First-principles data

Compound, Space group, Theory, Result
K2PdS2 (potassium palladium sulfide), Pbam, DFT-r2SCAN, directionally averaged hole effective mass (harmonic mean) 1.339 m₀; shear modulus (VRH average) 17.68 GPa; polycrystalline Young's modulus (Hill) 45.73 GPa; energy difference ΔE with respect to the Immm phase 22.86 meV/atom; VRH Poisson's ratio 0.293
Ca2Cu4GeS8Si, Amm2, DFT-r2SCAN, directionally averaged hole effective mass (harmonic mean) 0.850 m₀